DFT results

Q: What does r2SCAN give for the (1 0 0) CaRuSn surface [P4/nmm, no. 129] (6.8 Å thick)?
A: The surface formation energy is 1.21 J m⁻².

Q: What does r2SCAN+rVV10 give for the (11-20) NaRhS2 surface [P-3m1, no. 164] (10.8 Å thick) (remark: doubtful: it includes the strain energy of another functional's geometry)?
A: The surface formation energy is 1.27 J m⁻².

Task: estimate the PBEsol result for the (1 0 0) LaRu2GeN surface [Cmcm, no. 63] (5.9 Å thick).
Answer: surface formation energy 1.88 J m⁻²

Task: estimate the MS-B86bl result for the (10-10) Ni2Cu3Al3 surface [P-62m, no. 189] (16.8 Å thick) (remark: doubtful: it includes the strain energy of another functional's geometry).
Answer: surface formation energy 2.02 J m⁻²

Q: What does r2SCAN+rVV10 give for the (0 1 0) Cd3O2S surface [Cc, no. 9] (17.0 Å thick) (remark: doubtful: it includes the strain energy of another functional's geometry)?
A: The surface formation energy is 0.77 J m⁻².

Task: estimate the TM result for the (1 0 0) Ru4NiSi5 surface [C2/m, no. 12] (11.7 Å thick) (remark: doubtful: it includes the strain energy of another functional's geometry).
Answer: surface formation energy 2.24 J m⁻²

Task: estimate the LDA result for the (10-10) Co3AuSn2 surface [P-3m1, no. 164] (7.5 Å thick) (remark: doubtful: it includes the strain energy of another functional's geometry).
Answer: surface formation energy 2.10 J m⁻²

Task: estimate the PBEsol result for the (10-10) HfMoAs surface [P-62m, no. 189] (12.2 Å thick).
Answer: surface formation energy 2.26 J m⁻²

Task: estimate the PBEsol result for the (001) surface of Ti3MoC3 [Cmcm] (4.3 Å film).
Answer: surface formation energy 1.98 J m⁻²

Q: What does r2SCAN+SOC give for the (10-10) MgSc2Hf surface [R-3m, no. 166] (5.5 Å thick) (remark: doubtful: it includes the strain energy of another functional's geometry)?
A: The surface formation energy is 1.36 J m⁻².

Q: What does r2SCAN+rVV10 give for the (0001) CoNi2Al4 surface [R-3m, no. 166] (19.4 Å thick)?
A: The surface formation energy is 1.95 J m⁻².

Task: estimate the LDA result for the (1 0 0) MgNi2P2 surface [I4/mmm, no. 139] (9.6 Å thick) (remark: doubtful: it includes the strain energy of another functional's geometry).
Answer: surface formation energy 1.33 J m⁻²

Task: estimate the PBEsol result for the (1 0 0) Pt4Cu3Al surface [C2/m, no. 12] (3.9 Å thick).
Answer: surface formation energy 2.13 J m⁻²

Task: estimate the PET-OMAD-S (machine-learned potential) result for the (1 1 0) Ag7Cu surface [P4/mmm, no. 123] (8.1 Å thick).
Answer: surface formation energy 1.18 J m⁻²

Task: estimate the optB88-vdW result for the (0 0 1) eta-AuSn4 surface [Ccce, no. 68] (9.8 Å thick) (remark: doubtful: it includes the strain energy of another functional's geometry).
Answer: surface formation energy 0.48 J m⁻²

Q: What does MACE-MPA-0 (machine-learned potential) give for the (001) surface of YNiGe2 [Cmcm] (8.3 Å film)?
A: The surface formation energy is 1.01 J m⁻².

Task: estimate the PBEsol result for the (110) surface of Ag2BiSbSe4 [Imma] (5.7 Å film).
Answer: surface formation energy 0.25 J m⁻²

Q: What does TM give for the (0 0 1) YWN3 surface [C2/c, no. 15] (5.8 Å thick) (remark: doubtful: it includes the strain energy of another functional's geometry)?
A: The surface formation energy is 1.43 J m⁻².

Q: What does HSE06 give for the (1 1 0) Ag2HgGeS2Se2 surface [Fmm2, no. 42] (11.5 Å thick)?
A: The surface formation energy is 0.37 J m⁻².

Q: What does PBEsol give for the (1 0 0) NbRh2Zn surface [I4/mmm, no. 139] (4.0 Å thick)?
A: The surface formation energy is 2.42 J m⁻².

Task: estimate the r2SCAN+SOC result for the (0001) Ti2VMo2 surface [R-3m, no. 166] (4.5 Å thick) (remark: doubtful: it includes the strain energy of another functional's geometry).
Answer: surface formation energy 2.30 J m⁻²

Q: What does HSE06 give for the (10-10) Y3CuAl5 surface [P-62m, no. 189] (12.0 Å thick) (remark: doubtful: it includes the strain energy of another functional's geometry)?
A: The surface formation energy is 1.37 J m⁻².

Task: estimate the MEAM (force field) result for the (11-20) surface of NiCu5 [P-3m1] (5.0 Å film).
Answer: surface formation energy 1.47 J m⁻²

Q: What does MACE-MPA-0 (machine-learned potential) give for the (001) surface of Sc2Ta3C4 [C2/m] (13.7 Å film)?
A: The surface formation energy is 1.59 J m⁻².

Q: What does HSE06 give for a (1 0 0)-oriented surface of trizinc diantimonide (Zn3Sb2) [P-1, no. 2] (16.9 Å thick) (remark: doubtful: it includes the strain energy of another functional's geometry)?
A: The surface formation energy is 0.32 J m⁻².

Q: What does HSEsol give for the (1 0 0) BaNi3Ga2 surface [P-1, no. 2] (8.2 Å thick) (remark: doubtful: it includes the strain energy of another functional's geometry)?
A: The surface formation energy is 1.19 J m⁻².

Q: What does SevenNet-0 (machine-learned potential) give for the (1 0 0) Cs2PtF4Cl2 surface [I4/mmm, no. 139] (7.0 Å thick)?
A: The surface formation energy is 0.13 J m⁻².

Q: What does PET-MAD-S 1.6+D3(BJ) (machine-learned potential) give for the (1 1 0) SrHN surface [I4mm, no. 107] (7.9 Å thick)?
A: The surface formation energy is 0.35 J m⁻².

Q: What does HSE06 give for the (100) surface of ZrPd5Ag2 [I4/mmm] (4.0 Å film) (remark: doubtful: it includes the strain energy of another functional's geometry)?
A: The surface formation energy is 1.45 J m⁻².

Q: What does HSE06 give for the (1 0 0) SrRuPF surface [P4/nmm, no. 129] (8.0 Å thick) (remark: doubtful: it includes the strain energy of another functional's geometry)?
A: The surface formation energy is 1.29 J m⁻².

Task: estimate the r2SCAN+D3(BJ)-ATM result for the (1 1 0) Ag5Te2Se surface [C2/c, no. 15] (8.7 Å thick).
Answer: surface formation energy 0.25 J m⁻²

Task: estimate the PBEsol result for the (1 1 0) Ti6C3O2 surface [C2/m, no. 12] (8.7 Å thick).
Answer: surface formation energy 2.93 J m⁻²